- (11$\bar{2}$0) EuZn$_2$P$_2$ surface [P$\bar{3}$m1], 8.0-Å-thick slab: DFT (PBEsol) workfunction 3.22 eV
- (110) CuAu-type PtNi surface, 7.6-Å-thick slab: DFT (PBE) (remark: doubtful: it includes the strain energy of another functional's geometry) specific surface energy 2.30 J/m²